Computed values

| crystal | space group | theory | result |
|---|---|---|---|
| FeSr2O2F2 | I4/mmm | HSE03 | largest on-site spin moment 3.568 μ_B |
| SnLi2GeS4 | Cm | HSE06 | calculated electronic band gap 2.68 eV |